Computed values

annealed fcc Ir(100) surface with 4.2 randomly deposited Cl atoms per nm², mean of 2 samples, 118 Å² surface cell by r2SCAN → average Ir-Cl bonding distance, added atoms to substrate atoms 2.38 angstrom